Calculated properties

Compound & Space group & Case & Functional & Remark & Result \\
\hline
Ti3Cr2 & R-3m & in the Ti3Mo2 lattice & DFT-PBEsol & without LO-TO splitting & highest zone-center phonon frequency 253 cm⁻¹ \\
Ga2NP & P3m1 & +1.2% isotropic strain within the (10-10) plane & DFT-PBEsol & doubtful & electron-phonon coupling constant λ 0.174; electrons' mean free path at 300 K 23.71 nm \\